Compound & Symmetry & Functional & Calculated electronic band gap [eV] \\
\hline
NbHfSCl$_7$ & P$\bar{1}$ & r2SCAN+rVV10 & 2.21 \\